{"compound": "NiHfGe", "space_group": "F-43m, no. 216", "method": "PBE", "direction-averaged hole mass mh (harmonic mean) [m_e]": 0.514, "G_Hill [GPa]": 81.88, "polycrystalline Young's modulus (Hill) [GPa]": 206.3, "C11 [GPa]": 245.4, "C12 [GPa]": 91.93}